Simulation summary

- Cu1 Ni4 Zn3 (No. 166): r2SCAN interband ε2 (3 eV) 7.8, interband ε2 (5 eV) 8.0
- Ir1 Mg1 Ni1 (No. 74): r2SCAN quadrupole coupling size (Ni) 6.51 MHz, highest NQR line (Ni) 3.36 MHz
- F6 Ni1 Re1 (No. 2): r2SCAN+U+rVV10 hole mass (along c) 6.0 m_e, hole mass (at 7° from b) 9.8 m_e
- Bi2 O6 Ra1 (No. 162): r2SCAN bulk modulus 75 GPa
- Ni5Ge3 (Cmmm): r2SCAN (remark: metallic, and in good metals electrons carry most of the heat) bulk over shear modulus 3.41, longitudinal sound speed 5.28 km/s, transverse sound speed 2.42 km/s, mean sound speed 2.73 km/s, Debye temperature 358 K, minimum lattice thermal conductivity 1.1 W/(m K)
- S2 Sc4 Sn1 (No. 63): r2SCAN unscreened plasma energy of free electrons 2.72 eV, least unscreened plasma energy over polarisations 2.08 eV, lowest plasmon 16.80 eV, sunlight absorbed by an opaque piece 50 %, daylight through a 10 nm film 38 %, width of hyperbolic range 0.00 eV
- Ca1 Cs1 F6 Y1 (No. 74): r2SCAN volume 21.8 Å³/atom
- LaFe2SiN (Cmcm): r2SCAN mean Bader charge (La) 1.68 e, mean Bader charge (Fe) 0.36 e, mean Bader charge (Si) -0.80 e, mean Bader charge (N) -1.59 e
- Ca3 Sn1 Te4 (No. 123): r2SCAN+rVV10 electrons per atom (filled shells, Sn 5s) 1.9, band centre from the valence band top (filled shells, Sn 5s) -6.16 eV, electrons per atom (filled shells, Sn 5p) 1.9, electrons per atom (filled shells, Te 5s) 1.8, band centre from the valence band top (filled shells, Te 5s) -11.10 eV, electrons per atom (filled shells, Te 5p) 5.1
- γ-brass Rh2Zn11: r2SCAN shear modulus 53.2 GPa, Young's modulus 139 GPa, Poisson ratio 0.31, density 8.47 g/cm³, hydrostatic bulk modulus 119 GPa, universal anisotropy index 0.05
- Ca2 Ni1 O6 Ru1 (No. 12): r2SCAN+U states at the Fermi level per eV per atom of its element (Ca 3d) 0.061, states at the Fermi level per eV per atom of its element (Ni 3d) 0.16, states at the Fermi level per eV per atom of its element (Ru 4d) 1.65, states at the Fermi level per eV per atom of its element (O 2p) 0.44
- In1 La1 Se5 Sr2 (No. 36): r2SCAN+rVV10 shifted to the HSE06 gap refractive index at 589 nm (along a) 2.79, refractive index at 589 nm (along b) 2.72, refractive index at 589 nm (along c) 2.85